First-principles data

Formula	Space group	Case	Functional	Remark	Result
hexagonal GaN	-	Mn(Ga)-Si(Ga) associate, charge 0, Cs symmetry, local vibrational mode: the highest of 8, mainly a stretch of N-Si	r²SCAN	-	isotope shift of the harmonic wavenumber (³⁰Si in place of ²⁸Si at the defect's Si) -6.0 cm-1; isotope shift of the harmonic wavenumber (¹⁵N in place of ¹⁴N at an N 1.74 Å from the defect's Si) -18.9 cm-1
IrAl	Pm3̄m	He at a vacancy trap on the Al sublattice, He coordinated by 8 Ir and 6 Al, vacancy formation energy included, He referenced to He gas and removed Al to elemental Al	RPBE on rescaled r2SCAN geometries	not checked against measurements; the real crystal is probably full of vacancies, unlike this ideal one	solution energy (without zero-point energy) 3.01 eV; solution energy (with zero-point energy from r2SCAN) 3.11 eV
Ga+V co-substituted HfO₂ with the tetragonal P42/nmc structure (cation-site fractions: 9.38% Ga, 9.38% V)	-	relaxed lattice parameters and positions (zero stress), one Hf₂₆Ga₃V₃O₆₄ SQS, no configurational averaging	r2SCAN+rVV10	the tetragonal cell is distorted, and is tetragonal only on average	volume per cation site 33.05 Å³
adsorbate-free RuAl(110)	-	ordered monolayer of the amine C18H39N (R-NH2 → RNH2*, R = octadecyl), coverage 3.19 molecules nm⁻², 2 per surface cell	r2SCAN+rVV10 on rev-vdW-DF2 geometries	not checked against measurements; r2SCAN+rVV10's magnetism here may be an artefact	reaction energy per molecule (from the uncoated surface and the gas, negative if favourable) -2.76 eV; work function of the uncoated surface 4.82 eV